Simulation summary

gamma′-NiFe3N | DFT (r2SCAN) | shear modulus: 58 GPa | elastic modulus (E): 158 GPa
Ba3P6O6N8 in #147 | r2SCAN+rVV10 | shear modulus: 61 GPa | elastic modulus (E): 153 GPa
Fe3Ta2Ge in #194 | r2SCAN+rVV10 | shear modulus: 110 GPa | elastic modulus (E): 278 GPa
V2PdO6 in #2 | DFT (r2SCAN) | shear modulus: 42 GPa | elastic modulus (E): 104 GPa